Computed values

Q: What does DFT (PBE) give for Co3IrC (cobalt iridium carbide) [Pm-3m] (remark: doubtful: the cell and its end members may not have kept one structure)?
A: The Co4C–Ir4C mixing energy (Pm-3m endmembers as reference) is -32.74 meV per atom.